DFT results

| Crystal | Theory | Remark | Shortest adsorbate-surface Ru-Ru bond length [Å] | Minimum bond length from adsorbed-species carbon to surface ruthenium [Å] | Minimum bond length from adsorbed-species chlorine to surface ruthenium [Å] | Longest Ru-C bond length in the adsorbate [Å] | Longest C-O bond length in the adsorbate [Å] | Ru–Cl bond length in the adsorbate [Å] |
|---|---|---|---|---|---|---|---|---|
| RuCl2(CO)3 adsorbate on Ru(0001) | rev-vdW-DF2 | some starts fell apart, so it may be short-lived | 2.62 | 2.11 | 2.45 | 1.99 | 1.19 | 2.79 |